compound & space group & system & method & remark & result \\
\hline
InMg$_{2}$LiSe$_{4}$ & #40 & - & B3PW91 & - & threshold energy for strong absorption (10 per micrometer) 3.794 eV; optical reflectivity at a wavelength of 589 nm 15.04 %; index of refraction at 589 nm 2.267; imaginary refractive index (589 nm) 0.000; index of refraction at 193 nm 2.864; imaginary refractive index (193 nm) 1.214 \\
VCr$_{3}$MgS$_{8}$ & #160 & point defect Ti$_{Cr}$, 1/6 substitution & HSE06 & doubtful: it includes the strain energy of another functional's geometry & substitution energy E$_{sub}$ -2.3 eV \\
chalcopyrite InAgSe$_{2}$ & #122 & point defect Ta$_{Ag}$, 1/8 substitution & r2SCAN & - & substitution energy E$_{sub}$ 2.4 eV \\
Ga$_{5}$RuHf & #123 & neutral point defect Ru$_{Ga}$ (11-fold site), supercell size: 28 atoms, reference: pure elements & r2SCAN+SOC & - & formation enthalpy 0.5 eV \\